DFT results

## tetragonal K$_4$PdH$_4$Te [I4/mmm, no. 139]
r2SCAN results
mean atomic volume: 26.2 A^3/atom

## trigonal InGa$_3$Se$_2$S$_2$ [P3m1, no. 156]
rev-vdW-DF2 results
mean atomic volume: 24.7 A^3/atom

## monoclinic iron tetraphosphide [C2/c, no. 15]
r2SCAN results
E$_f$: -0.34 eV atom⁻¹

## GaAsBr [R-3m]
r²SCAN+rVV10 results
net spin moment: 0.00 μ_B/atom

## Sr2HgSn [Fm-3m]
r²SCAN+rVV10 results
D$_{calc}$: 6.42 g cm⁻³
E$_{hull}$ (compound itself excluded from the hull): -43 meV/atom
cohesion energy: 2.78 eV atom⁻¹

## rhombohedral In$_3$AsSe$_2$S [R3m, no. 160]
r²SCAN+rVV10 results
D$_{calc}$: 5.41 g cm⁻³
E$_{hull}$ (compound itself excluded from the hull): 29 meV/atom
cohesion energy: 3.36 eV atom⁻¹

## matlockite-type BaIF [P4/nmm]
rev-vdW-DF2 results
E$_f$: -3.02 eV atom⁻¹

## monoclinic MgTiO$_2$(OH)$_2$ [Pm, no. 6]
r2SCAN results
polar well depth: 58.5 meV/atom
barrier height ΔE for switching the polarization from +P to −P: 58.5 meV/atom

## orthorhombic Ca$_3$Lu(BO$_3$)$_3$ [Ama2, no. 40]
r2SCAN results
D$_{calc}$: 4.11 g cm⁻³
E$_{hull}$ (compound itself excluded from the hull): 33 meV/atom
cohesion energy: 6.59 eV atom⁻¹

## monoclinic IBr$_2$Cl [P2$_1$/m, no. 11]
r²SCAN+rVV10 results
top vibrational frequency ν$_{max}$ at q = 0 (no LO–TO correction): 246 cm-1
position of the strongest Raman peak between 150 and 450 cm⁻¹: 202 cm-1
Raman scattering efficiency of the strongest peak in the 150–450 cm⁻¹ range: 8780.0 10⁻⁹ per cm and steradian
total Raman efficiency S$_{tot}$ in the 150–450 cm⁻¹ window without LO lines: 19355.2 10⁻⁹ per cm and steradian
Raman area ratio A$_{peak}$/A$_{total}$ (strongest peak within 150–450 cm⁻¹ over full spectrum): 36 %

## triclinic Li$_5$BiO$_5$ [P-1, no. 2]
DD-r²SCANH with spin-orbit coupling results
theoretical electronic band gap: 4.55 eV

## tetragonal BaPd$_3$P [P4/nmm, no. 129]
r2SCAN results
D$_{calc}$: 8.22 g cm⁻³
E$_{hull}$ (compound itself excluded from the hull): 32 meV/atom
cohesion energy: 4.35 eV atom⁻¹
D(E$_F$): 0.49 per eV per atom

## orthorhombic LiB$_6$C [Amm2, no. 38]
r2SCAN results
smallest direct gap of the r2SCAN band structure underlying the model: 1.55 eV

## orthorhombic KBa$_2$Ge$_2$Cl [Cmmm, no. 65], wavelength: 633, thickness: 10
r2SCAN results
smallest principal value of ħω_p: 0.53 eV
633 nm reflectivity: 35 %
negative of the ratio of the real to the imaginary part of the permittivity at 633 nm: 0.00
CIELAB L*: 62
a* (redness/greenness): 4
CIELAB b*: -6

## NaZrNSe [Pmmn]
r²SCAN+rVV10 results
net spin moment: 0.00 μ_B/atom

## tetragonal CaRu$_2$Si$_2$ [I4/mmm, no. 139]
r2SCAN results
net spin moment: 0.00 μ_B/atom

## CaGeO3 perovskite [Pnma]
r2SCAN results
average electron effective mass: 0.51 m_e

## monoclinic Li$_9$Zn$_2$P$_2$F$_7$ [Pm, no. 6]
r²SCAN, harmonic results
upper-to-lower edge frequency ratio of the lowest phonon band gap (r2SCAN, 1 if no gap): 1
highest frequency in the r²SCAN phonon dispersion: 649 cm-1
r2SCAN-calculated lowest optical vibrational frequency at Γ (minus sign for imaginary modes): 24 cm-1

## tetragonal LaIrP [I4$_1$md, no. 109]
PBEsol results
ω$_{ln}$: 12.0 meV
intrinsic London penetration depth: 87 nm
clean-limit coherence length: 44 nm
superconducting gap variation over the Fermi surface: 38 %
λ × mean-squared phonon energy: 242 meV²

## YRe2SiC [Cmcm]
r2SCAN results
D$_{calc}$: 10.75 g cm⁻³
E$_{hull}$ (compound itself excluded from the hull): -29 meV/atom
cohesion energy: 6.84 eV atom⁻¹
D(E$_F$): 0.43 per eV per atom

## trigonal TlSiP [P-3m1, no. 164]
optB86b-vdW results
D$_{calc}$: 6.47 g cm⁻³
D(E$_F$): 0.258 per eV per atom

## Ag2SeO3 [P31m]
r2SCAN results
VB1–VB2 splitting at the VBM: 0.00 eV
smallest splitting between the lowest and next conduction bands near the conduction band minimum: 2.85 eV
smallest energy separation to the next band among states near the valence band maximum: 0.00 eV
mean intralayer effective mass of holes with the r²SCAN functional: 0.89 m_e

## hexagonal Sr$_2$C$_6$P [P-6m2, no. 187]
r²SCAN+rVV10 results
bandwidth of hyperbolic dispersion: 1.15 eV
C*$_{ab}$: 8
CIELAB L*: 48
a* (redness/greenness): 7
CIELAB b*: 1
smallest principal value of ħω_p: 0.97 eV

## orthorhombic hafnium diphosphide [Pnma, no. 62]
r2SCAN results
net spin moment: 0.00 μ_B/atom